DFT results

a free-standing (001) slab of nonpolar orthorhombic (Pbcn) HfO2 with 2 cation layers (Miller indices referred to a 4.9 × 5.7 × 5.2 Å cell, clean surface) was studied in PBEsol on r2SCAN+rVV10 geometries (remark: not checked against measurements; the film left that phase as it relaxed, and what it became depends on the search), where its slab energy in excess of the bulk crystal divided by the total area of both surfaces equals 1.362 J/m2, its energy above the bulk monoclinic (P21/c) polymorph equals 1322.1 meV per cation and its abs. face-to-face vacuum-level offset equals 0.00 eV.